Calculated properties

a-Al2O3 with OH coverage of 7.2 nm⁻², F atom (in F5Mo; bonded to Mo; one of 4 alike) of reacted MoF6 (split into F5MoO (with O from the slab, with no bond to the surface) and F (on Al)), surface coverage 0.90 nm⁻²
functional: HSE06 ΔSCF on r2SCAN+rVV10 geometries
remark: not checked against measurements; one small patch, and a learned potential made the glass; the surface is metastable, as it has a lower form; includes a rearrangement of the slab; other products may be lower
chemical shift ΔEb of the fluorine 1s binding energy relative to fluorine bonded to molybdenum in MoF6 vapour: -2.69 eV